Calculated properties

[PBEsol] Rb2LaLuTe4 (P2/m): calculated electronic band gap = 1.29 eV
[SevenNet-l3i5+D3(BJ) (machine-learned potential)] AlGa3Se2S2 (P3m1), +2.4% uniaxial strain along [1-100]: strain energy = 3.078 meV per atom, applied uniaxial stress (σ > 0 for tension) = 1.784 GPa
[HSE06] In2CuAu3 (P3m1) (remark: doubtful: it includes the strain energy of another functional's geometry): enthalpy of formation = -0.01 eV per atom
[r2SCAN] Zn2GeSn3O6 (Cm): enthalpy of formation = -1.32 eV per atom
[PET-OMat-S (machine-learned potential)] Al6RhCoW4 (P-3m1): B_0 = 186 GPa
[r2SCAN] AuCuSr4As2 (P4/mmm), P4/mmm order with 33% unlike pairs: calculated electronic band gap = 0.00 eV
[PBEsol] GaInB2Sb4 (P1): electronic density of states near the Fermi level (within about 0.4 eV) = 0.114 states/eV per atom
[r2SCAN] Ni4ZrHf2As4 (I-42m) (remark: doubtful): conduction-band effective mass = 0.59 mₑ
[HSE12] Ga4Ni2LuDy (Amm2) (remark: not the ground state): net magnetic moment μ = 0.67 μ_B/atom
[PBEsol] MgMnCoPt (P-42m): volume = 13.3 Å3/atom
[PET-OMat-S (machine-learned potential)] Rh4CuAl5 (P4/mmm): elastic constant C44 = 103.9 GPa, Hill-averaged Poisson ratio = 0.291, v_L (polycrystal) = 6.096 km/s, polycrystalline transverse sound velocity = 3.309 km/s, θ_D^el = 461.8 K
[r2SCAN] RuNaO3 (P21/m): volume = 11.8 Å3/atom